Computed values

- Cl on O's site in amorphous InGaZnO4 of low density (4.75 g/cm³): DD-PBE0 (remark: a learned potential made the glass; not checked against measurements; some of its traps are shallow in r2SCAN, and may ionise in a larger cell) standard deviation over sites of the transition level (+1/-1) 0.19 eV